First-principles data

Formula & Symmetry & System & Theory & Remark & Result \\
\hline
Cu5Al & - & (10-10) film, about 8 Å thick ({11-20} on the underlying hexagonal axes), with Ru for the outermost Cu & PBEsol & - & ⟨d$_{NN}$⟩ 2.460 angstrom; z$_{max}$ − z$_{min}$ of the atomic positions 6.595 angstrom; first-neighbor distance from a substitutional site to the film's host atoms 2.456 angstrom \\
Cs$_{2}$KCrBr$_{6}$ & Fm$\bar{3}$m & - & PBEsol & - & calculated electronic band gap 1.5 eV \\
BaSrRu$_{2}$O$_{6}$ & I$\bar{4}$2m & Sb on the Ru site, substituted fraction x = 1/6 & r2SCAN & - & a 5.620 angstrom; lattice constant c 8.057 angstrom; average distance from the dopant site to its 6 nearest neighbors 1.985 angstrom; volumetric strain based on volume per atom 1.197 % \\
In2GaAl2As5 & Imm2 & - & r2SCAN & - & electron effective mass m* 0.08 m_e \\
ordered HgSe$_{0.5}$Te$_{0.5}$(100) slab & P$\bar{4}$m2 & film thickness 15.7 Å & PET-MAD-S 1.6+D3(BJ) (machine-learned potential) & - & surface energy γ 0.3 J/m² \\
RuCo$_{4}$Cu$_{9}$ & P$\bar{6}$m2 & Rh on the Co site (site 1 of 2), doped with 25% rhodium & PBEsol+SOC & - & electronic density of states near the Fermi level (within about 0.4 eV) 0.861 states/eV per atom; total magnetization of the cell 4.768 Bohr magnetons; max. atomic spin moment m$_{s}$ 1.601 Bohr magnetons; largest magnitude of the atomic orbital moment μ$_{L}$ 0.071 Bohr magnetons \\
NiV2O6 & C2/c & - & HSE06 & - & a 9.910 angstrom; lattice constant b 8.928 angstrom; lattice constant c 5.752 angstrom \\
BiIn$_{2}$Sb$_{3}$Te$_{9}$ & Cm & 2D slab, 2L & rVV10 & - & cleavage energy 0.4 J/m² \\
La2AsSe & P4/mmm & S substituting for Se, 1 in 8 & PBEsol & - & ΔE$_{sub}$ -0.3 eV \\
Ba$_{2}$IrO$_{4}$ & I4/mmm & In on the Ir site, substituted fraction x = 1/5 & LDA & doubtful: it includes the strain energy of another functional's geometry & ΔE$_{sub}$ -2.7 eV \\
Hf$_{3}$Ti$_{2}$S$_{4}$Se$_{6}$ & - & 2D slab & rev-vdW-DF2 & - & calculated maximum bandgap in the neighbourhood of the Fermi energy 0.232 eV; calculated energy separation between the highest filled and lowest empty states 0.232 eV \\
LaYIrGa(010) slab & Amm2 & film thickness 8.3 Å & HSE06 & - & electronic density of states near the Fermi level (within about 0.2 eV) 0.622 states/eV per atom \\
Cd2GeAs4 & Pnma & - & PET-OMat-S (machine-learned potential) & - & ΔH$_{f}$ -0.1 eV/atom \\
MoFe2Pt3 & P4/mmm & (110) surface, 7.6 Å film & MS-B86bl & - & net magnetic moment μ 1.1 μB per atom \\
Ir$_{4}$Ni$_{5}$ & I4/mmm & - & HSE06 & - & volume per atom 12 Å^3/atom \\
ScFeC$_{2}$(100) slab & P4/nmm & film thickness 5.0 Å & PBEsol & - & surface energy γ 2.5 J/m² \\
Ru$_{6}$NiAl$_{7}$ & R$\bar{3}$ & Ge on the Al site (next to 1 Ni and 7 Ru), substituted fraction x = 1/14 & r2SCAN & - & electronic density of states near the Fermi level (within about 0.4 eV) 0.596 states/eV per atom \\
Hf$_{2}$VS$_{4}$Te$_{2}$ & C2/m & - & LDA & doubtful & electronic density of states near the Fermi level (within about 0.2 eV) 0.565 states/eV per atom \\
HfTa2NbC4 & R3m & W substituting for Hf, 1 in 4 & r2SCAN+rVV10 & - & electronic density of states near the Fermi level (within about 0.4 eV) 0.300 states/eV per atom \\
La8As3P3N & R-3m & neutral La vacancy (5-fold site), 30-atom cell & r2SCAN & - & average outward displacement of the defect's nearest neighbors 0.159 angstrom; max. displacement of host atoms 0.417 angstrom \\
Mg$_{3}$PtAu$_{2}$(110) slab & P4/mmm & film thickness 4.5 Å & r2SCAN & - & surface energy γ 1.0 J/m² \\
Ca$_{3}$Cu$_{2}$O$_{5}$ & Immm & - & SevenNet-0 (machine-learned potential) & without LO-TO splitting & highest phonon wavenumber at q = 0 (without LO–TO splitting) 589 cm-1 \\
Sc$_{2}$AsPO$_{8}$ & Amm2 & - & PBEsol & doubtful & hole effective mass (harmonic mean over directions) 3.446 m_e \\
Pt3S2Se4 & - & Te substituting for Se (site 1 of 2) in a sheet, 1 in 12 & r2SCAN & - & a 3.656 angstrom; lattice constant b 19.00 angstrom; z$_{max}$ − z$_{min}$ of the atomic positions 3.092 angstrom; average distance from the dopant site to its 3 nearest neighbors 2.646 angstrom; change in the in-plane area per atom 0.700 % \\